DFT results

Compound & Space group & Method & Result \\
\hline
BaYAgS3 & P21/m, no. 11 & r2SCAN+rVV10 & EFG tensor eigenvalue Vzz for Ag 3.21 ×10²¹ V/m²; asymmetry parameter η of the Ag EFG tensor 0.00; EFG tensor eigenvalue Vzz for Ba 2.86 ×10²¹ V/m²; asymmetry parameter η of the Ba EFG tensor 0.99; unsigned quadrupole coupling constant (QCC) of Ba 16.3 MHz; highest Ba NQR frequency 9.41 MHz \\
YScO2 & R-3m, no. 166 & r2SCAN meta-GGA & EFG tensor eigenvalue Vzz for Y 10.0 ×10²¹ V/m²; asymmetry parameter η of the Y EFG tensor 0.00; EFG tensor eigenvalue Vzz for Sc -14.9 ×10²¹ V/m²; asymmetry parameter η of the Sc EFG tensor 0.00; unsigned quadrupole coupling constant (QCC) of Sc 79.5 MHz; highest Sc NQR frequency 17.0 MHz \\